First-principles data

According to r²SCAN, intermetallic ZrNiPtIn (space group F4̄3m) has an Im ε_inter at ħω = 3 eV of 12 and an Im ε_inter at ħω = 5 eV of 8.1.